GGA-PBEsol gives Ba4SrAu2S2O6 (space group C2/m) (remark: doubtful: the cell and its end members may not have kept one structure) a ΔE_mix vs. I4/mmm Ba4SrAu2O8 and I4/mmm Ba4SrAu2S8 of 71.77 meV atom⁻¹.